β-silicon nitride in P63/m, Hg atom occupying a Si lattice site, charge +1, spin 3/2, about C1 symmetry / r²SCAN on HSE06 geometries (remark: the ground state is unsure) / net spin on all the Hg atoms 0.16 electrons / net spin on all the N atoms 2.85 electrons / net spin on all the Si atoms -0.02 electrons